AcOCl (P4/nmm) | Boltzmann equation in r2SCAN | Wigner coherence term as a fraction of the total lattice thermal conductivity at room temperature (r2SCAN, Boltzmann transport) 2.12 % | r2SCAN Boltzmann-transport lattice thermal conductivity anisotropy (highest/lowest direction) at room temperature 3.24 | lowest directional κL at room temperature (r2SCAN, phonon BTE) 2.20 W/(m·K) | r2SCAN average phonon linewidth-to-frequency ratio at room temperature 1.5 % | mean phonon thermal conductivity at room temperature calculated with the r2SCAN functional 5.5 W/(m·K)